Calculations on Co at the [1-10]-tilt Σ11 (113) symmetric grain boundary in fcc Rh (areal solute density 1.19 atoms/nm²) with r²SCAN (remark: this method missed its lab check) yield a min. E_seg, E(most stable segregation site) − E(most stable site in bulk Rh) of -0.09 eV.